Calculated properties

r2SCAN on HSE06 geometries gives a pair made of Mg on the Zr site and F on the O site in m-zirconia (charge 0, spin 1/2, on the O site with 3 Zr at a mean 2.09 Å, about C1 symmetry, nucleus: O with 3 Zr at 2.05 to 2.21 Å, 2.66 Å from the atom with the most spin) (remark: this charge is never the stable one; in a test radical the isotropic part was over 25% off the all-electron value) an isotropic part of the ¹⁷O hyperfine tensor of -16.8 MHz and an axial component of the ¹⁷O hyperfine tensor, (A∥ − A_iso)/2 of -13.2 MHz.